Calculated properties

With LDA, we obtain for InGa3Sb2Bi2 [C2] (remark: doubtful: it includes the strain energy of another functional's geometry) a ΔH_mix relative to In2SbBi (I-42d) and Ga2SbBi (I-42d) of 5.906 meV atom⁻¹.